formula	space group	system	functional	remark	result
Fe3GaC	Pm-3m	-	PBEsol	-	density of states within about 0.2 eV of the Fermi level 0.876 states/eV per atom; spin polarisation near the Fermi level -56.93 %; shear modulus (Hill average) 105.5 GPa; Young's modulus (Hill average) 277.5 GPa; elastic constant C44 71.33 GPa; largest spin moment on one atom 1.102 μB
spinel Y2CdSe4	-	-	GLLB-SC	-	electron effective mass 0.20 electron masses
GeSi4	C2/m	+3% uniaxial strain along [010]	LDA	-	electron effective mass 0.30 electron masses
MoW2TaS8	P-6m2	(0001)-plane biaxial strain: +1%	PBE+D3(BJ)	-	density of states within about 0.4 eV of the Fermi level 0.174 states/eV per atom; energy relative to the unstrained cell 2.847 meV/atom; mean in-plane stress, positive in tension 2.776 GPa
cubic perovskite lead metastannate	-	-	AM05	-	electron effective mass 0.25 electron masses
VTaO4	Cmmm	-	CHGNet 0.3.0 (machine-learned potential)	-	volume 11.5 Å³ per atom
ordered Sc0.5Al0.5N	P3m1	-	MACE-MPA-0 (machine-learned potential)	-	volume 12.5 Å³ per atom
Ga2InSc3N6	P3m1	(0001)-plane biaxial strain: -1.2%	r²SCANh	-	theoretical smallest direct gap 2.608 eV
Ti4Hf3N7	R-3m	(0001)-plane biaxial strain: +1.6%	r2SCAN	-	density of states within about 0.4 eV of the Fermi level 0.377 states/eV per atom; energy relative to the unstrained cell 8.022 meV/atom; mean in-plane stress, positive in tension 7.877 GPa
In2GaAs3	I-4m2	-	PBE	-	bulk modulus 52 GPa
Li2SbNbO6	P4/mmm	-	PBEsol	doubtful	hole mass (harmonic mean over directions) 1.596 m_e
HfSn3O8	P-4m2	at 16 GPa	revPBE	-	theoretical smallest direct gap 1.882 eV